Simulation summary

## KY5S8 in C2/m
DFT-HSE06 results
formation energy: -2.23 eV per atom